HgGeSe (P3m1, #156) by DFT-HSE06 (remark: doubtful: it includes the strain energy of another functional's geometry) => enthalpy of formation -0.1 eV per atom
CrMnAl2 (P4/mmm, #123) by HSEsol => mean density of states in a window of roughly ±0.2 eV centred on E_F 0.360 states/eV per atom, spin polarisation near the Fermi level 8.79 %, highest spin moment of any atom 3.800 μB